AgP15 [P-1], O on P's site, site 2i at 0.37 0.55 0.63 by DD-RSH-CAM → transition level above valence band (+1/-1) 1.33 eV, transition level below conduction band (+1/-1) 0.34 eV
AgCuCdSnSe4 [I-4], F on Se's site, in the growth that favours it most by r²SCAN+rVV10 with HSE06 band edges (remark: further charges may be stable) → formation energy with Fermi level in mid gap 1.19 eV
Y3CuGeSe7 [P63], Y on Ge's site, in the growth that favours it most by r²SCAN with HSE06 band edges (remark: further charges may be stable) → formation energy with Fermi level at valence band top (charge 0) 2.85 eV, formation energy with Fermi level at valence band top (charge -1) 3.14 eV
anti-Ruddlesden–Popper Ba4As2O, neutral oxygen monovacancy (V_O), O-rich by r²SCAN+rVV10 → defect formation energy 6.02 eV
Li2MgBr4 [Cmmm], Br vacancy, site 4g at 0.26 0 0 by HSE06 hybrid DFT (remark: further charges may be stable) → transition level above valence band (+1/-1) 4.50 eV, transition level below conduction band (+1/-1) 1.31 eV
MnxSc1−xIrSi (x = 0.25) [Pnma, orthorhombic], randomly substituted solid solution by r2SCAN meta-GGA → mixing energy 17.7 meV/atom, interaction parameter 0.283 eV per shared site, density 9.55 g/cm³, volume above Vegard's law 0.3 %
(310)-oriented cubic LaTiO3 surface [Pm-3m, cubic], top layer TiO (out of LaTiO), then 2 O by r2SCAN meta-GGA → work function 2.11 eV
hexagonal As1 Na3 [P6_3/mmc, hexagonal], interstitial hydrogen atom (H_i) by HSE06 hybrid DFT → transition level above valence band (+1/0) 0.74 eV, transition level below conduction band (+1/0) 0.00 eV